Computed values

[r²SCAN+rVV10] otherwise Cl-covered Si(001)-2×1, reaction GeH4(g) → GeH3* + H* (dissociative adsorption) at the two atoms of one dimer (bare Si and bare Si), 2.36 nm² cell: ZPE correction to the activation barrier, relative to the adsorbed state = -0.03 eV, change in the transition-state energy on including ZPE, versus separated reactants = 0.01 eV, ZPE(adsorbed state before reaction) − ZPE(separated reactants) = 0.04 eV, ZPE(product) − ZPE(separated reactants) = 0.07 eV